Calculated properties

r²SCAN+D3(BJ) predicts that C$_{5}$H$_{5}$Cl$_{3}$Ti [P2$_{1}$/m, monoclinic] (at 1.5 GPa) (remark: doubtful) has a hole mass (harmonic mean over directions) of 3.925 m_e.
DFT-PBEsol gives SnNiCo$_{2}$ [P4/mmm, tetragonal] a density of states within about 0.2 eV of the Fermi level of 1.318 states/eV per atom, a mean Fermi velocity of 1.516 10⁵ m/s, a spin polarisation near the Fermi level of -77.29 %, a shear modulus (Hill average) of 84.15 GPa, a Young's modulus (Hill average) of 220.8 GPa and an elastic constant C11 of 275.9 GPa.
DFT-PBEsol predicts that CaBa$_{3}$Ge$_{2}$O$_{8}$ [P$\bar{3}$m1, trigonal] (remark: doubtful) has a hole mass (harmonic mean over directions) of 2.938 m_e.
DFT (LDA) gives CoUSb [F$\bar{4}$3m, cubic] (remark: doubtful: the cell isn't fully relaxed) a net moment of 0.60 μB/atom.
DFT (LDA) gives rutile VO$_{2}$ [P4$_{2}$/mnm, tetragonal] (+3% shear strain between [001] and [100]) a net moment of 0.33 μB/atom.
DFT-r2SCAN gives Ti$_{3}$Ca$_{4}$O$_{10}$ [I4/mmm, tetragonal] a hole mass (harmonic mean over directions) of 1.296 m_e.
DFT-r2SCAN gives delta-Ni$_{2}$Al$_{3}$ (+3% shear strain between [1-100] and [11-20]) a mean distance to the nearest neighbour of 2.405 Å, a shortest distance from Ni to its first shell of neighbours of 2.393 Å and a longest distance from Ni to its first shell of neighbours of 2.747 Å.
DFT-r2SCAN predicts that CrZrAs [Pnma, orthorhombic] has a bulk modulus of 130 GPa.
SOGGA11 gives Nb$_{2}$MoSi$_{3}$Ge$_{3}$ [C2, monoclinic] a volume of 15.4 Å³/atom.
DFT-HSE06 predicts that AuAg$_{2}$RbSe$_{2}$ [C2/m, monoclinic] has a calculated smallest direct gap of 2.847 eV and a hole mass (harmonic mean over directions) of 0.585 m_e.
PET-OMat-S (machine-learned potential) predicts that Zr$_{2}$BC [Cmcm, orthorhombic] has a lowest optical phonon at the zone centre (negative if imaginary) of 110.7 cm⁻¹.
DFT-r2SCAN gives Pd2AlPb3 [Fmm2] a volume of 21.8 Å³/atom.
DFT-r2SCAN gives Sc3Se2S2 [C2/m] an energy of formation of -2.07 eV/atom.
DFT-PBEsol gives Ga$_{12}$Cr [Im$\bar{3}$, cubic] a bulk modulus of 78 GPa.
rev-vdW-DF2 predicts that CdSbO$_{2}$F [P2$_{1}$/m, monoclinic] (-1% uniaxial strain along [010]) has a mean electron mass of 1.00 m_e.
r²SCAN+D3(BJ) gives GaSb2Se [R3m] (+5.4% shear strain between [0001] and [11-20]) a mean distance to the nearest neighbour of 2.698 Å, a shortest distance from Ga to its first shell of neighbours of 2.558 Å and a longest distance from Ga to its first shell of neighbours of 2.562 Å.
DFT-HSE06 predicts that Y2MnNi4As3 [P-4m2] has a density of states within about 0.2 eV of the Fermi level of 0.354 states/eV per atom, a spin polarisation near the Fermi level of 7.02 % and a largest spin moment on one atom of 4.037 μB.
DFT-r2SCAN predicts that Pb$_{2}$SiTeSe$_{3}$ [P2$_{1}$/m, monoclinic] (on the lattice of Ba2SiTeSe3) has a mean electron mass of 0.37 m_e.
DFT-r2SCAN gives Cr2Ir [Fd-3m] (+1% biaxial strain in the (001) plane) a volume of 12.3 Å³/atom.
GFN1-xTB (tight binding) predicts that GeSi8C [Cm] has a volume of 19.6 Å³/atom.
vdW-DF gives Na$_{5}$H$_{4}$F [R$\bar{3}$m, rhombohedral] a volume of 14.2 Å³/atom.
DFT-r2SCAN gives NaSbTe$_{2}$ [Amm2, orthorhombic] (P1 order with 50% unlike pairs) an energy of formation of -0.53 eV/atom.
r²SCAN+D3(BJ) gives Hf$_{3}$S$_{5}$Te [P3m1, trigonal] (+2.4% biaxial strain in the (0001) plane) a strain normal to the (0001) plane of -1.124 %.
DFT-PBEsol gives Ti2Ni4ZnAl [P-3m1] (on the lattice of Hf2Ni4ZnAl) an elastic constant C33 of 173.2 GPa, an elastic constant C44 of 31.41 GPa, a Poisson's ratio (Hill average) of 0.347, a longitudinal speed of sound in a polycrystal of 5.170 km/s, a transverse speed of sound in a polycrystal of 2.502 km/s and an elastic Debye temperature of 347.8 K.